{"formula": "Rb2GeClBr3", "sg": "Immm", "xc": "DFT-PBEsol", "frequency of the lowest Γ-point optical mode (negative values denote imaginary frequencies) [1/cm]": -39.29}
{"formula": "gallium aluminum arsenide Ga2Al3As5", "sg": "Imm2", "xc": "DFT-PBEsol", "volume [Å³ per atom]": 23}
{"formula": "Sr2MgBi2 intermetallic", "sg": "Cmc2_1", "xc": "DFT-PBEsol", "formation energy [eV atom⁻¹]": -0.8}
{"formula": "Cs2Na2SeTe", "sg": "P4mm", "xc": "DFT-PBEsol", "static dielectric constant κ": 9}
{"formula": "molybdenum tantalum niobium carbide Mo2TaNbC4", "sg": "Pmmm", "xc": "PET-OMAD-S (machine-learned potential)", "volume [Å³ per atom]": 11}
{"formula": "NbCo2Ti", "sg": "Fm-3m", "xc": "RPA@PBEsol", "remark": "doubtful: it includes the strain energy of another functional's geometry", "formation energy [eV atom⁻¹]": -0.2}
{"formula": "HfSnSe2Te2", "sg": "P3m1", "xc": "DFT-HSE06", "remark": "doubtful: it includes the strain energy of another functional's geometry", "formation energy [eV atom⁻¹]": -0.7}
{"formula": "In4PSb3", "sg": "R3m", "xc": "PET-OMAD-S (machine-learned potential)", "remark": "without LO-TO splitting", "highest phonon wavenumber at q = 0 (without LO–TO splitting) [1/cm]": 294}
{"formula": "IrPtAl2", "sg": "P4/mmm", "xc": "LAK", "N(E) within ~0.2 eV of E_F [states/eV per atom]": 0.186, "average Fermi velocity [10⁵ m/s]": 11.28}
{"formula": "PtAl intermetallic", "sg": "C2/m", "xc": "DFT-PBEsol", "λ": 0.242, "mean free path of electrons at 300 K [nm]": 20.52}
{"formula": "CrAuTe4", "sg": "P2/m", "xc": "DFT (LDA)", "remark": "not the ground state", "calculated band gap [eV]": 0.0}
{"formula": "yttrium indium gallium nitride YIn3GaN5", "sg": "R3m", "case": "with the lattice vectors of ScIn3GaN5", "xc": "GW (G0W0@HSE06)", "calculated minimum vertical band gap [eV]": 1.383}
{"formula": "Ba2CuZn", "sg": "R3m", "xc": "MS1", "volume [Å³ per atom]": 38}
{"formula": "aluminum bismuth oxide AlBiO3", "sg": "C2/m", "case": "(001) biaxial strain, ε = +1%", "xc": "DD-r²SCANH", "calculated minimum vertical band gap [eV]": 5.121}
{"formula": "Co7Al intermetallic", "sg": "Fm-3m", "case": "+0.75% strain applied along the [001] axis", "xc": "DFT-r2SCAN", "volume [Å³ per atom]": 11}
{"formula": "MoFe2ScN", "sg": "P4/mmm", "xc": "optB88-vdW", "magnetization M [μB/atom]": 0.0}
{"formula": "TiAu4 intermetallic", "sg": "I4/m", "case": "-0.75% strain applied along the [100] axis", "xc": "DFT-PBEsol", "N(E) within ~0.2 eV of E_F [states/eV per atom]": 0.696, "strain-induced change in total energy [meV atom⁻¹]": 0.347, "uniaxial stress (tension positive) [GPa]": -0.722}
{"formula": "Cu2SiS3", "sg": "Imm2", "xc": "MACE-MPA-0 (machine-learned potential)", "remark": "without LO-TO splitting", "highest phonon wavenumber at q = 0 (without LO–TO splitting) [1/cm]": 512}
{"formula": "barium titanium arsenide BaTiAs2", "sg": "P6_3/mmc", "case": "(0001) biaxial strain, ε = +1.2%", "xc": "DFT-r2SCAN", "length of lattice vector a [Å]": 4.012, "unit cell dimension c [Å]": 14.37, "mass density [g/cm3]": 5.557, "mean NN distance [Å]": 2.814, "min. As–1NN distance [Å]": 2.674, "longest As–neighbour distance in the first coordination sphere [Å]": 2.674}
{"formula": "Si3Ge3N8", "sg": "R-3m", "xc": "DFT-HSE06", "frequency of the lowest Γ-point optical mode (negative values denote imaginary frequencies) [1/cm]": 231.2}
{"formula": "In5GaAsPSb4", "sg": "Cm", "case": "+1% uniaxial strain along [100]", "xc": "DFT-PBEsol", "volume [Å³ per atom]": 31}
{"formula": "NbRu2In intermetallic", "sg": "Fm-3m", "case": "with the lattice vectors of HfRu2In", "xc": "TM", "calculated band gap [eV]": 0.0}
{"formula": "BaPbCdO2Cl2", "sg": "Cm", "case": "on the lattice of SrPbCdO2Cl2", "xc": "DFT-PBEsol", "remark": "without LO-TO splitting", "highest phonon wavenumber at q = 0 (without LO–TO splitting) [1/cm]": 538}
{"formula": "elpasolite K2LiAlF6", "xc": "r²SCANh", "calculated minimum vertical band gap [eV]": 10.03}